{"formula": "atomic H adsorbed on a free sheet of graphene", "case": "areal density of adsorbates: 0.77 nm⁻²", "xc": "r2SCAN+rVV10", "shortest bond from adsorbate H to surface C [Å]": 1.12}